DFT results

Calculations on CaBi2O(BO3)2 [Pnma] with r2SCAN+rVV10 shifted to the HSE06 gap yield a na(589 nm) of 2.18, a refractive index nb at 589 nm of 2.06 and a refractive index for 589 nm light polarised parallel to the c-axis of 2.12.

With r²SCAN, we obtain for Ni12Sc2As7 [P-6, hexagonal] a ρλ along the worst axis of 57.7 ×10⁻¹⁶ Ω m².

Calculations on Ba12P5N2 [C2/m, monoclinic] with r2SCAN+rVV10 yield a C46 of 2.8 GPa.

With r²SCAN, we obtain for AlZnCo2 [P4/mmm, tetragonal] a real part of the relative permittivity at 633 nm of -4.1 and an imaginary dielectric function ε2(633 nm) of 16.

With r2SCAN+U shifted to the HSE06 gap, we obtain for Ac2CdMnO6 [C2/m] an E_onset (direct absorption, α = 1/μm) of 3.45 eV, a computed absorption onset relative to the band gap of 0.17 eV, an E_onset (direct absorption, α = 10/μm) of 3.65 eV, an α_direct at λ = 589 nm of 0.00 per μm and a η_max of an ideal 0.5 μm thick solar cell (direct transitions only) of 1.4 %.

Calculations on Sn4AsSeS2 [P2/m, monoclinic] with r2SCAN+rVV10 yield a ρλ along the worst axis of 25.2 ×10⁻¹⁶ Ω m².

Calculations on NbAuAl [P-6m2] with r²SCAN yield a reflectivity (450 nm) of 49 %, a reflectivity (550 nm) of 53 %, a reflectivity (633 nm) of 53 % and a reflectivity (650 nm) of 53 %.

Calculations on Ga3Mg [Pmm2, orthorhombic] with r²SCAN yield an ε2^inter(3 eV) of 7.0 and an ε2^inter(5 eV) of 1.4.